{"compound": "clean Ru(0001)", "system": "F atom (bonded to 3 Ru of the surface; one of 3 alike) of reacted ClF3 (split into Cl (on Ru) and 3 × F (on Ru)), coverage 0.99 per nm²", "method": "PBEsol ΔSCF on r²SCAN+rVV10 geometries", "remark": "not checked against measurements; other products may be lower", "ΔEB(F 1s) + Φ(adsorbate-free surface), relative to the average over 3 F bonded to Cl in gaseous ClF3 [eV]": -4.66}
{"compound": "non-crystalline Ga-Zn oxide of metal composition Ga:Zn = 1:1", "system": "O atom (bonded to 2 Ga and 1 Zn; 3.55 Å from the defect) at interstitial H (charge -1; as a hydroxyl; nearest metals Ga at 2.4 Å, Ga at 2.6 Å, Zn at 2.7 Å, Ga at 2.8 Å and Ga at 2.8 Å)", "method": "HSE06 on r²SCAN geometries", "remark": "such values missed their lab check; a learned potential made the glass; metals trap two of the electrons", "¹⁷O quadrupole coupling C_Q (eQV_zz/h) [MHz]": 6.04}
{"compound": "4H-silicon carbide", "system": "substitutional Y impurity at the Si site (Y_{Si}), on the quasi-cubic site of Si, net spin 0 μB at charge +1 and 1 μB at charge 0", "method": "HSE06 + one-dimensional multiphonon theory", "remark": "the spin is unsure; may be a broken-symmetry spin state; the carrier changes its orbital on the way; from an extrapolated curve; such values missed their lab check badly, and real capture can be far faster", "hole-capture cross section of the 0 charge state at 300 K, direct multiphonon process [cm²]": 2.3e-15, "hole-capture cross section of the 0 charge state at 150 K, direct multiphonon process [cm²]": 2.5e-15, "hole-capture cross section of the 0 charge state at 450 K, direct multiphonon process [cm²]": 2.1e-15, "hole capture coefficient Cp at 300 K by direct multiphonon capture, initial charge state 0 [cm³/s]": 2.1e-08, "thermal activation energy of σp near 300 K, hole capture by the defect in charge state 0 [eV]": 0.00}
{"compound": "CaF2", "space_group": "Fm-3m", "system": "Zn migration by the interstitial mechanism, path: the lowest for long-range travel, charge +2", "method": "PBEsol", "remark": "a rival form or path lies close; not checked against measurements", "lowest principal value of the migration dipole tensor, P_saddle − ⟨P_ground⟩ with the ground state averaged over its orientations (positive when it dilates the lattice) [eV]": 3.1, "intermediate principal value of the saddle-point elastic dipole tensor relative to the orientation-averaged ground state (positive = expansive) [eV]": 7.9, "ΔP_max, largest principal elastic dipole of the transition state after subtracting the orientation-averaged ground-state dipole (positive for dilatation of the crystal) [eV]": 8.4}
{"compound": "F adatom (on S face) on free-standing Janus 2H-WSSe monolayer", "method": "r²SCAN+rVV10+SOC", "remark": "such values missed their lab check", "(+/0) defect level above the top of the valence band [eV]": 0.28, "(+/0) defect level below the bottom of the conduction band [eV]": 1.29, "position of the +1/0 defect transition level relative to E_vac [eV]": -5.14, "(0/-) defect level above the top of the valence band [eV]": 0.90, "(0/-) defect level below the bottom of the conduction band [eV]": 0.68, "position of the 0/-1 defect transition level relative to E_vac [eV]": -4.53}
{"compound": "amorphous indium gallium zinc oxide with an atomic ratio of In:Ga:Zn = 3:2:1", "system": "Zn atom (bonded to 4 O at 1.89 to 2.06 Å), defect-free, quenched sample 6", "method": "LAK on r²SCAN geometries", "remark": "such values missed their lab check; a learned potential made the glass", "⁶⁷Zn quadrupole coupling constant (C_Q) [MHz]": -21.7}
{"compound": "reaction Si3H8* → SiH3SiH2* + SiH3* on Ni-terminated δ-Ni2Si(100) (axes b < a < c) precovered with 5.7 CO per nm²", "system": "1.05 nm² cell", "method": "rev-vdW-DF2", "remark": "the barrier may be too high, as the path starts above the reactants' lowest state", "Si···Si distance in the TS, breaking bond [Å]": 3.73, "abs(ν_imag) at the TS, rigid slab [cm-1]": 84, "net Bader charge of the adsorbate at the transition state [e]": 0.20, "ΔE_ZPE‡ for the forward reaction [eV]": 0.02}
{"compound": "the reaction SiF4* → SiF3* + F* on Ru/Si-terminated CsCl-type RuSi(110) precovered with 3.1 Cl per nm²", "system": "0.97 nm² cell", "method": "rev-vdW-DF2", "remark": "this method missed its lab check on clean surfaces' barriers; DFT didn't follow the whole path", "barrier height from the adsorbed reactant to the transition state [eV]": 0.84, "ETS − E(separately adsorbed products) [eV]": 1.24, "transition-state level on the energy profile, with the gas-phase reactant as zero [eV]": 0.59}